r²SCAN run on zirconium rhodium silicide (Zr6Rh16Si7) (space group Fm-3m) finished: imaginary part of the interband dielectric function at 0.5 eV = 100, imaginary part of the interband dielectric function at 0.75 eV = 49, imaginary part of the interband dielectric function at 1 eV = 49, imaginary part of the interband dielectric function at 1.25 eV = 46, imaginary part of the interband dielectric function at 1.5 eV = 30, imaginary part of the interband dielectric function at 2 eV = 25
r²SCAN run on SmZn (space group Pm-3m) finished: imaginary part of the interband dielectric function at 3 eV = 13, imaginary part of the interband dielectric function at 5 eV = 4.4